Simulation summary

## Mg4MnSe2Te3 [Imm2], on the lattice of Cd4MnSe2Te3
DFT (r2SCAN) results
wavenumber of the lowest-lying optical phonon at the Brillouin zone centre (negative if imaginary): 41.76 cm⁻¹

## BaYPt2 [P4/mmm]
DFT-PBEsol results
ΔH_f: -0.9 eV atom⁻¹